Simulation summary

Compound  Case  Method  Remark  Fermi-level-independent charge state within the band gap of Si [e]
a Si dangling bond (backed by three Si) with P in place of the Si near the interface of Al2O3 on Si(001)  0.6 Å into the Si from interface 2, the lower (001) face of Si against Al2O3  r²SCAN  one site in one model; shallow levels aren't counted  0.00
B on Si's site with added H near the interface of SiO2 on Si(001) (model 3)  7.7 Å into the Si from interface 1  HSE  one site in one model; shallow levels aren't counted  0.00